{"compound": "amorphous In-Zn oxide (In:Zn = 2:1)", "system": "O atom (of those within 4 Å) whose 1s level changes most at an O vacancy (charge +2)", "method": "r2SCAN ΔSCF", "remark": "not checked against measurements; a learned potential made the glass; some sites aren't minima in HSE06; some sites include a lasting rearrangement of the glass", "1σ width of the O 1s core-level shift (CLS) distribution for 35 sites [eV]": 0.38}
{"compound": "non-crystalline Ga-Zn oxide of metal composition Ga:Zn = 1:1", "system": "hydroxyl's O at an O vacancy holding two H (charge +2)", "method": "r2SCAN ΔSCF", "remark": "a learned potential made the glass; some sites include a lasting rearrangement of the glass", "1σ width of the O 1s core-level shift (CLS) distribution for 8 sites [eV]": 0.28}
{"compound": "non-crystalline In-Zn oxide of metal composition In:Zn = 1:2", "system": "O atom (of those within 4 Å) whose 1s level changes most at interstitial H (charge -1)", "method": "r2SCAN ΔSCF", "remark": "not checked against measurements; a learned potential made the glass; some sites may ionize in a larger cell; some sites aren't minima in HSE06; some sites include a lasting rearrangement of the glass; most sites probably have a lower form", "1σ width of the O 1s core-level shift (CLS) distribution for 28 sites [eV]": 0.37}
{"compound": "InGaZnO4 quenched into the amorphous state at 3 K ps⁻¹", "system": "hydroxyl's O at interstitial H (charge -1; with two electrons trapped on metals)", "method": "r2SCAN ΔSCF", "remark": "a learned potential made the glass; some sites may ionize in a larger cell; some sites aren't minima in HSE06; most sites include a lasting rearrangement of the glass; most sites are probably less stable than at charge +1", "1σ width of the O 1s core-level shift (CLS) distribution for 33 sites [eV]": 0.55}
{"compound": "a-InGaZnO (In:Ga:Zn = 1:3:2)", "system": "O atom (of those within 4 Å) whose 1s level changes most at an O vacancy holding one H (charge +1)", "method": "HSE06 ΔSCF on r2SCAN geometries", "remark": "not checked against measurements; a learned potential made the glass; some sites include a lasting rearrangement of the glass", "1σ width of the O 1s core-level shift (CLS) distribution for 24 sites [eV]": 0.52}
{"compound": "amorphous In-Ga-Zn oxide (In:Ga:Zn = 2:1:3)", "system": "O atom (of those within 4 Å) whose 1s level changes most at an O vacancy holding one H (charge -1; with two electrons trapped on metals)", "method": "LAK ΔSCF on r2SCAN geometries", "remark": "not checked against measurements; a learned potential made the glass; most sites may ionize in a larger cell; some sites aren't minima in HSE06; some sites include a lasting rearrangement of the glass; most sites are probably less stable than at charge +1", "1σ width of the O 1s core-level shift (CLS) distribution for 25 sites [eV]": 0.43}
{"compound": "a-InGaZnO (In:Ga:Zn = 1:4:1)", "system": "O atom (of those within 4 Å) whose 1s level changes most at an O vacancy (charge +2)", "method": "r2SCAN ΔSCF", "remark": "not checked against measurements; a learned potential made the glass; most sites include a lasting rearrangement of the glass", "1σ width of the O 1s core-level shift (CLS) distribution for 34 sites [eV]": 0.50}
{"compound": "amorphous In-Zn oxide (In:Zn = 1:3)", "system": "hydroxyl's O at an O vacancy holding two H (charge +2)", "method": "LAK ΔSCF on r2SCAN geometries", "remark": "a learned potential made the glass", "1σ width of the O 1s core-level shift (CLS) distribution for 7 sites [eV]": 0.32}
{"compound": "amorphous In-Ga-Zn oxide (In:Ga:Zn = 3:1:1)", "system": "O atom (of those within 4 Å) whose 1s level changes most at an O vacancy (charge +2)", "method": "LAK ΔSCF on r2SCAN geometries", "remark": "not checked against measurements; a learned potential made the glass; some sites aren't minima in HSE06; some sites include a lasting rearrangement of the glass", "1σ width of the O 1s core-level shift (CLS) distribution for 34 sites [eV]": 0.36}
{"compound": "a-InGaZnO (In:Ga:Zn = 2:1:2)", "system": "O atom (of those within 4 Å) whose 1s level changes most at an O vacancy holding one H (charge +1)", "method": "LAK ΔSCF on r2SCAN geometries", "remark": "not checked against measurements; a learned potential made the glass; some sites include a lasting rearrangement of the glass", "1σ width of the O 1s core-level shift (CLS) distribution for 21 sites [eV]": 0.35}